Simulation summary

Zr4AuAg [P4/mmm], (110) surface, 6.9 Å film by DFT-r2SCAN -> computed band gap 0.00 eV
CsRbTe3 [Cmc2_1] by DFT-PBEsol -> computed band gap 0.57 eV
Ti4GaAlN2 [P-6m2], (11-20)-oriented surface, thickness t = 5.9 Å by DFT-HSE06 -> computed band gap 0.00 eV
RhNi3 [I4/mmm] by HSEsol -> computed band gap 0.00 eV